First-principles data

We ran r2SCAN on a (1 0 0)-oriented surface of tetragonal MgCd4O5 (magnesium cadmium oxide) (space group I-4, no. 82) (11.8 Å thick film) and found that its electron affinity χ is 5.5 eV.
When ZnIn2SnAs4 (space group I-42m) is calculated with r2SCANh, the calculated maximum gap around the Fermi energy is 0.670 eV and the calculated highest occupied to lowest unoccupied eigenvalue gap is 0.670 eV.
When a two-dimensional crystal of monoclinic NbSe2I2 (space group C2/m, no. 12) (number of layers: 2) is calculated with rev-vdW-DF2, the cleavage energy E_cl is 0.2 J/m2.
We ran r2SCAN on the Mn_V defect in hexagonal Ti3VC2 (titanium vanadium carbide) (space group P63/mmc, no. 194) (substituted fraction x = 1/8) (remark: doubtful: the cells may differ in a second way, such as a distortion that only some of them made, so their differences needn't come from the stated change) and found that its electronic DOS in a window of about ±0.4 eV centered on the Fermi energy is 0.529 states/eV per atom.
We ran PBEsol on tetragonal Rh-Au-Cu compound RhAuCu2 (space group P4/mmm, no. 123) and found that its electronic DOS in a window of about ±0.4 eV centered on the Fermi energy is 0.938 states/eV per atom.
We ran PBEsol on the Cd_Sc defect in trigonal Sc2C (discandium carbide) (space group P-3m1, no. 164) (substituted fraction x = 1/18) and found that its electronic DOS in a window of about ±0.4 eV centered on the Fermi energy is 0.753 states/eV per atom.
We ran WC on Br substituting for Se (site 1 of 2) in Li2BaSiSSe3 (space group Cm) (1 in 12) (remark: doubtful: it includes the strain energy of another functional's geometry) and found that its substitutional energy is 0.9 eV.
When the V_Ni[0] defect in tetragonal TiNi2Si2 (titanium nickel silicide) (space group I4/mmm, no. 139) (25-atom simulation cell) is calculated with PBEsol, the electronic DOS in a window of about ±0.4 eV centered on the Fermi energy is 0.630 states/eV per atom.